Calculations on the reaction Ru(C6H6)(chd) → Ru(C6H6)* + chd (Ru(C6H6)(chd) = (benzene)(1,3-cyclohexadiene)ruthenium) at a full inhibitor layer of bis(dimethylamino)dimethylsilane (bound by SiMe2(NMe2)2 + H* → SiC4H12N* + C2H7N; 2.1 per nm²) on a-SiO2 with an OH site density of 4.1 sites/nm² (A = 1.45 nm², P = 10 Pa) with transition-state theory on HSE06-D3(BJ)//r2SCAN+rVV10 (remark: not checked against measurements; from a constrained structure, not a true saddle; includes a rearrangement of the surface; one patch of a glass that a learned potential made; the constraint may raise the top; the products lie above the transition state; the slab has a lower form; with estimated vibrations) yield a common logarithm of the net per-site reaction rate in s⁻¹ at 150 °C, competition from other reactions ignored of -38.0, a common logarithm of the net per-site reaction rate in s⁻¹ at 250 °C, competition from other reactions ignored of -30.0 and a common logarithm of the net per-site reaction rate in s⁻¹ at 350 °C, competition from other reactions ignored of -24.9.